Within DFT (r2SCAN), an interstitial H atom at the Σ5 (310)[001] symmetric tilt boundary of fluorite-structured NiSi₂ (areal solute density 1/0.92 nm⁻²) (remark: not checked against measurements; the fracture surfaces are metastable; the cut leaves faces that lie above the crystal's plain ones) is found to have a ΔW_sep per solute atom (Rice-Wang), solute at the most stable site of either fracture surface, negative for embrittlement of -1.12 eV, a work of separation with solute minus that without, per area (solute at the most stable site of either fracture surface) of -0.20 J/m2 and a ΔE_seg,surf vs interstitial site in bulk NiSi₂, most stable site on either fracture surface, negative if bound of -2.38 eV.

FE Hf₀.₅Zr₀.₅O₂(111) (Pca2_1) between (111)-oriented platinum plates with no voltage across them (6 cation planes thick, ordered alloy, fcc Pt strained to fit the film, abrupt single-domain model, polarization counted from cubic fluorite, polarized from bottom to top, with one O vacancy just above cation plane 1 from the bottom (by its place in the cubic fluorite), on a site that is threefold in the bulk, one per 45 Å², neutral cell) was studied in PBEsol on r2SCAN+rVV10 geometries (remark: not checked against measurements; an electrode reconstructed; the vacancy moved to another sort of site, and these values are for that one; includes a slide or shear of the stack), where its uncorrected energy cost of creating a vacancy, taking O₂ at 0 K as the reference state equals 2.33 eV.

The reaction Ti(NMe2)3* → Ti(NMe2)2* + NMe2* (further dissociation; following Ti(NMe2)4 → Ti(NMe2)3* + NMe2*; the grafted Ti is bonded to three O of the surface) on bare (101) surface of anatase TiO₂ (cell area 1.16 nm²) was studied in HSE06-D3(BJ)//r2SCAN+rVV10 (remark: not checked against measurements), where its E_rxn equals 1.22 eV and its reaction energy (to the product, at the best site found) equals 0.11 eV.

Interstitial Hf at the Frank partial of interstitial type in Si (space group Fd-3m) (Burgers vector 1/3⟨111⟩, line along ⟨110⟩, fault plane (111), core structure: 5/7 ring, with every atom fourfold, one defect per 15.4 Å of line) was studied in HSE06 on r2SCAN geometries (remark: not checked against measurements), where its equilibrium charge state q at the dislocation core for E_F = E_VBM + E_g/2 equals 0.00 e, its lowest-formation-energy charge state in the bulk crystal, E_F at midgap equals 1 e, its charge transition level ε(+1/0) at the dislocation core, relative to the bulk VBM equals 0.38 eV, its bulk defect level (+3/+2) above E_v equals 0.07 eV, its bulk defect level (+2/+1) above E_v equals 0.25 eV and its bulk defect level (+1/0) above E_v equals 0.95 eV.

Within hybrid DFT (HSE06), a substitutional Fe impurity at the Ga site complexed with the Be interstitial in wurtzite GaN (space group P6₃mc) (lowest-energy structure taken separately for each charge) (remark: not checked against measurements) is found to have a relaxation volume of the defect with charge 0 of 10.5 Å^3, a biaxial strain coefficient of the formation energy, (001) plane, tensile strain positive, charge state q = 0 of -211 meV/%, a strain sensitivity of the defect formation energy under [100] uniaxial tensile stress, signed minimum over orientations (q = 0) of -72 meV/% and a highest slope of formation energy vs. tensile strain among defect orientations, uniaxial stress along [100], charge 0 of -70 meV/%.

An O atom (bonded to 3 Hf at 2.01 to 2.22 Å; 2.9 Å from the defect's centre; 4.8 Å into the monoclinic HfO2(001) from the electrode's outer plane) at Cl on O's site (2.2 Å into the monoclinic HfO2(001) from the electrode's outer plane) in a stack of Ti₃AlC–monoclinic HfO₂–Ti₃AlC junction with all three layers (001)-oriented was studied in PBEsol ΔSCF on r2SCAN geometries (remark: atoms' shifts narrowly missed their lab check; one small model of the interface; the stack's own moments are left out; the oxide's binding energies are probably too high), where its O 1s XPS peak position in binding energy (E_F = 0, calibrated to one measured peak) equals 531.45 eV.

Within DFT (r2SCAN), an O atom (neighbours Zn at 1.88 Å (which has 3 O), Zn at 1.95 Å (4 O), In at 2.10 Å (3 O); 4.09 Å from the defect) at an O vacancy holding one H (charge 0; as H on metal; the missing O was bonded to 2 In and 1 Zn; nearest metals In at 2.1 Å, Zn at 2.2 Å, In at 2.4 Å, Ga at 3.1 Å and Ga at 3.8 Å) in low-density amorphous InGaZnO₄ (4.75 g/cm³) (remark: not checked against measurements; a learned potential made the glass; it may ionize in a larger cell; this form is never the stable one in HSE06) is found to have a ¹⁷O Fermi contact term of -98.0 MHz, a ¹⁷O HFC tensor principal value of least magnitude of -84.0 MHz, an intermediate-magnitude ¹⁷O A-tensor principal component of -85.0 MHz and a ¹⁷O hyperfine principal value (largest in magnitude) of -126 MHz.

Within LAK on r2SCAN geometries, a Zn atom (bonded to 4 O; 2.49 Å from the defect) at interstitial H (charge -1; as a hydroxyl; nearest metals Zn at 2.5 Å, In at 2.5 Å, Zn at 2.5 Å, Zn at 2.6 Å and In at 2.7 Å) in amorphous In-Ga-Zn oxide (In:Ga:Zn = 2:1:3) (remark: such values missed their lab check; a learned potential made the glass; it may ionize in a larger cell; metals trap two of the electrons, and in HSE06 such forms are almost never as stable as charge +1) is found to have a C_Q(⁶⁷Zn) of 23.6 MHz.

Ar interstitial migration in Pd (space group Fm3̄m) (resting state: Ar_Pd + kicked-out Pd) was studied in RPBE + harmonic transition-state theory on rescaled r2SCAN geometries and vibrations (remark: not checked against measurements; run without spin, though r2SCAN would give the crystal moments; the small cell strains the interstitial, raising its energy; the small cell strains the saddle, raising its energy; a lower path may have been missed; most of the impurity would be trapped at vacancies, so a measured diffusivity would be lower; reaching this path from the most stable site may cost more), where its log10 diffusivity (m²/s, T = 100 °C) equals -12.4, its log10 diffusivity (m²/s, T = 400 °C) equals -10.3, its log10 diffusivity (m²/s, T = 800 °C) equals -9.3, its activation energy for diffusion from the Arrhenius slope at 400 °C equals 0.35 eV and its common logarithm of the diffusion frequency factor D₀ in m²/s at 400 °C equals -7.6.

A suspended 0.95 nm diameter [110]-oriented nanowire of Al₂Sc (space group Fd3̄m) (longitudinal transport at 300 K, one 21-atom Al₁₄Sc₇ unit per period) was studied in PBEsol on rescaled r2SCAN geometries (remark: not checked against measurements; the density wasn't fully converged), where its ballistic Landauer conductance at μ − E_F = -0.2 eV equals 3.30 G₀, its ballistic Landauer conductance at μ − E_F = -0.1 eV equals 3.14 G₀, its ballistic Landauer conductance at μ − E_F = +0.1 eV equals 2.91 G₀ and its ballistic Landauer conductance at μ − E_F = +0.2 eV equals 2.52 G₀.

Within RPBE//r2SCAN+rVV10, the reaction F* + SiF3* → SiF4 (ligand's removal by a reducing agent's fragment; following SiF4 → SiF3* + F*; the grafted Si is bonded to one Al of the surface) on pristine Al(111) surface (1.10 nm² supercell) (remark: not checked against measurements; the reference surface isn't in its lowest form) is found to have an activation energy E_a of 0.37 eV.

Within DFT (r2SCAN), an O atom (neighbours Ga at 1.87 Å (which has 3 O), In at 2.13 Å (5 O), Ga at 2.15 Å (5 O), In at 2.23 Å (5 O); 3.27 Å from the defect) at an O vacancy holding one H (charge 0; as H on metal; the missing O was bonded to 1 In and 2 Ga; nearest metals Ga at 1.7 Å, In at 1.9 Å, Ga at 2.3 Å, Ga at 3.3 Å and In at 3.4 Å) in amorphous In-Ga oxide (In:Ga = 1:5) (remark: a learned potential made the glass; this form is never the stable one in HSE06) is found to have an integrated s spin density within the atom's PAW sphere of 0.008 electrons and a spin-up minus spin-down p occupancy of the atom's PAW sphere of 0.061 electrons.

Ru substituting for Mo at the coincidence interface of tetragonal MoSi₂(110) with β-Si₃N₄(0001) (solute coverage 1 atom per 0.53 nm², 3:1 coincidence cell, 29.9° rotation, Si₃N₄ strained 3.1% and 2.8%) was studied in DFT (r2SCAN) (remark: not checked against measurements; an idealized interface, with no sites tried inside the Si3N4; the fracture surfaces are metastable; includes a transfer of charge that parted faces wouldn't have), where its surface segregation energy from a substitutional site in bulk MoSi₂ to the Si₃N₄ fracture surface (negative if favorable) equals 2.66 eV.

Within DFT (r2SCAN), an O atom (bonded to 1 In, 2 Ga and 1 Zn; 3.92 Å from the defect) at an O vacancy with one H 4.3 Å away (charge -1; as H on metal; the missing O was bonded to 2 In and 2 Zn; the metals nearest to the vacant site are In at 1.7 Å, Zn at 1.9 Å, Zn at 2.0 Å, Zn at 2.6 Å and Zn at 3.3 Å) in amorphous multicomponent oxide with In, Ga and Zn cations in a mole ratio of 1:1:2 (remark: not checked against measurements; a learned potential made the glass; it may ionize in a larger cell; metals trap two of the electrons, and in HSE06 such forms are almost never as stable as charge +1; includes a lasting rearrangement of the glass; without the cell's charged background, about 0.2 eV higher per unit of positive charge; with the core hole its sign may differ) is found to have an O 1s XPS binding energy shift (initial-state approximation) referenced to the mean of all O sites in the defect-free film of 0.59 eV and an initial-state chemical shift of the O 1s XPS binding energy from the same atom's defect-free value of 0.06 eV.

Within RPBE//r2SCAN+rVV10, β-Si3N4(10-10) with 4.5 NH2 and 4.5 NH per nm², after replacing 4.5 NH2 per nm² by Br (1.32 nm² cell) is found to have a change in vacuum level on surface modification, aligned to the potential in the slab interior of 1.62 eV.

Within DFT-PBEsol, a (110) superlattice of perovskite CaTiO3 and CaZrO3 (1 and 1 cation planes in turn, stress-free, space group P21/c, pseudocubic axes a ≤ b, single domain at 0 K and fixed strain) (remark: the same calculation in r2SCAN+rVV10 missed its lab check; r2SCAN+rVV10 overestimates undoped CaTiO3's permittivity) is found to have a relative permittivity perpendicular to the layers, evaluated between ±1 MV/cm of 38.7, an out-of-plane polarisation induced by a field of 1 MV/cm of 3.34 μC/cm2 and a stored energy density U at 1 MV/cm along the stacking direction of 1.66 J/cm³.

the elementary step SiH₃Cl* → SiH₃* + Cl* on NiSi(111) (Ni/Si termination) precovered with 1.9 cyclopentadienyl (Cp) per nm² (supercell area of 1.54 nm²) was studied in rev-vdW-DF2 (remark: this method missed its lab check on clean surfaces' barriers), where its reverse activation energy relative to the separately adsorbed products equals 1.48 eV and its apparent activation energy relative to the gas-phase reactant equals -0.36 eV.

Within rev-vdW-DF2, atomic oxygen incorporated interstitially in tetragonal MoSi₂ just below its Si-terminated (112) facet (least strongly bound atom of the O adlayer (9.7 nm⁻², 8 per cell), lowest-energy site at a depth of 2.15 to 4.3 Å, other adatoms remaining on the surface) (remark: the layer reconstructs the surface, and other reconstructions may be lower) is found to have a magnitude of the largest host-atom displacement from all O in the simulation cell of 1.45 angstrom and a host-lattice strain energy per cell due to all O atoms of 6.80 eV.

the reaction Rh(acac)(cod)* → Rh(acac)* + cod* on Rh(211) (acac: acetylacetonate, cod: 1,5-cyclooctadiene) was studied in harmonic transition-state theory on RPBE//rev-vdW-DF2 (remark: the barrier may be too low, as DFT didn't follow the whole path; the barrier may be far too high, as the path may not begin at the reactant's lowest pose; DFT didn't follow the whole path), where its log10 of the forward rate constant in s⁻¹ at 200 °C equals 9.7, its log10 of the forward rate constant in s⁻¹ at 300 °C equals 10.4, its log10 of the forward rate constant in s⁻¹ at 400 °C equals 10.9, its 300 °C reverse rate constant per site at unit coverages, log10(k/s⁻¹) equals 1.9 and its base-10 logarithm of the reactive sticking coefficient at 300 °C equals -6.8.

Within DD-PBE0 on HSE06 geometries, a substitutional Y impurity at the Al site complexed with a substitutional Zr impurity at the Al site in 2H-AlN (charge 0, spin 1/2, about Cs symmetry, nucleus: Zr with 5 N at 2.05 to 2.72 Å, part of the defect and with the most spin) (remark: not checked against measurements; the sign means little, as η is near 1) is found to have a quadrupolar coupling constant of ⁹¹Zr of 13.0 MHz.

Within LC-ωPBE-D3(BJ)/SMD//B3LYP-D4, the aqueous cleavage of the Hf-N bond of Hf(NH2)3-NHHf(NH2)3 (a cluster model of a nitrogen-rich nitride of Hf) by HF2⁻ (3 further explicit waters, etchant at 1 mol/L, a path on which the metal first binds the new group) (remark: this method missed its lab check; includes the metal's uptake of water; the metal may hold too few waters; forms with a further bridge, which can be much lower, were left out) is found to have a G_rel of the 2nd TS (H transfer, 25 °C, reference: reactants at infinite separation) of -400.8 kJ mol⁻¹ and a relative Gibbs energy of the third transition state (Hf-F bond formation, 25 °C, separated reactants = 0) of -376.1 kJ mol⁻¹.

the reaction MoO2Br2* → MoO2Br* + Br* on Si-terminated Mo3Si(110) precovered with 11.8 O per nm² (1.35 nm² cell) was studied in harmonic transition-state theory on optB88-vdW//rev-vdW-DF2 (remark: the same calculation in rev-vdW-DF2 missed its lab check on clean surfaces' barriers; the surface itself rearranges; the layer rearranges into a higher form than its reference, and a lower one may exist; the layer has a lower arrangement that the search missed; the saddle has no imaginary mode on a rigid slab), where its log10 of the forward rate constant in s⁻¹ at 200 °C equals 9.5, its log10 of the forward rate constant in s⁻¹ at 300 °C equals 10.0 and its log10 of the forward rate constant in s⁻¹ at 400 °C equals 10.4.

Within DFT (r2SCAN), a substitutional Se impurity at the O site in zincite (ZnO) (lowest-energy structure taken separately for each charge) (remark: not checked against measurements) is found to have a lowest principal elastic dipole moment at charge 0 (positive sign: defect expands the lattice) of 14.3 eV, a middle principal value of the elastic dipole tensor P_ij at q = 0 (positive = expands the crystal) of 14.3 eV and a largest principal value of the elastic dipole tensor in charge state 0 (positive for lattice expansion) of 14.7 eV.

Within r2SCAN+rVV10//rev-vdW-DF2, CH₃ adsorbed on Si-terminated PtSi(011) (axes b < a < c) carrying 5.1 preadsorbed F per nm² (supercell area of 1.58 nm²) (remark: the same calculation in rev-vdW-DF2 missed its lab check on clean surfaces; the surface itself rearranges; the layer rearranges into a higher form than its reference, and a lower one may exist) is found to have an E_ads (negative if bound) of -2.07 eV and a ΔΔE_ads vs. clean surface (positive = weaker binding) of 1.01 eV.